LAK gives InB$_{5}$As$_{2}$Sb$_{4}$ (P3m1) a density of states within about 0.4 eV of the Fermi level of 0.080 states/eV per atom. SevenNet-l3i5 (machine-learned potential) gives SnSi$_{3}$C$_{4}$ (Amm2) (+1.6% uniaxial strain along [100], other dimensions held) a lowest optical phonon at the zone centre (negative if imaginary) of 151.7 cm⁻¹. PBE predicts that Cd$_{2}$InP (cadmium indium phosphide) (Cmcm) has a lowest optical phonon at the zone centre (negative if imaginary) of 19.87 cm⁻¹. PBE gives LiNi$_{2}$InF$_{8}$ (lithium nickel indium fluoride) (I422) a largest spin moment on one atom of 1.621 μB.